{"formula": "Mg5ZnGa4", "sg": "P4/mmm", "xc": "r²SCAN", "Drude plasma energy ħΩ_p [eV]": 9.24, "rms Fermi velocity ⟨v_F²⟩^(1/2) [×10⁵ m/s]": 13.8, "ρλ [×10⁻¹⁶ Ω m²]": 8.31, "minimum plasma frequency [eV]": 9.22, "maximum plasma frequency [eV]": 9.24, "ρλ product along the best axis [×10⁻¹⁶ Ω m²]": 8.16}